Computed values

[MACE-MPA-0 (machine-learned potential)] CePbGa2O6 (R32), -1.5% uniaxial strain along [0001]: volume = 12.0 Å³/atom